Simulation summary

Formula & Symmetry & Theory & Remark & Hole conductivity effective mass (directional harmonic mean) [mₑ] \\
\hline
magnesium cadmium zinc oxide MgCdZnO$_{3}$ & Cm & r2SCAN+D3(BJ) & doubtful & 0.727 \\